DFT-r2SCAN predicts that chalcopyrite AgAlS2 (space group I-42d) has a formation energy from the elements of -0.93 eV per atom. r2SCAN+SOC predicts that Zr₅Ga (space group P4/mmm) has a formation energy from the elements of -0.16 eV per atom. DFT-r2SCAN gives ordered BaAcO₂I₀.₅Br₀.₅ (space group Amm2) (remark: doubtful) an orientationally averaged effective hole mass (harmonic average) of 1.916 m0. DFT-PBEsol predicts that Ra₂LaSbO₆ (space group R-3) has a volume per atom of 16.4 Å3/atom. DFT-HSE06 gives CsK2Au3Br6 (space group C2/m) an average electron effective mass of 0.54 m0. DFT (LDA) predicts that TaMoPt₂ (space group Pmmm) (remark: doubtful: it includes the strain energy of another functional's geometry) has a formation energy from the elements of -0.48 eV per atom. DFT-HSE06 predicts that AlSnGe2C3N (space group Pm) has a Γ-point frequency of the computational cell's topmost phonon branch of 810.9 cm^-1 and an enthalpy of mixing ΔH_mix from the Pm end members AlSn₃C₃N and AlGe₃C₃N of 50.47 meV/atom. DFT-HSE06 predicts that Sr3PCl3 (space group Pm-3m) has a calculated minimum direct band gap of 2.472 eV. DFT-PBEsol predicts that Ca₃GaO (space group Pm-3m) has a νH of 0.331. HISS+SOC gives MgScPt (space group P2₁/m) a volume per atom of 18.5 Å3/atom. DFT (LDA) gives CaTlAlS₄ (space group Cmcm) (remark: doubtful: it includes the strain energy of another functional's geometry) a formation energy from the elements of -1.11 eV per atom. mBEEF predicts that Lu₃As₂S (space group P-3m1) has an electronic density of states near the Fermi level (within about 0.2 eV) of 0.228 states/eV per atom.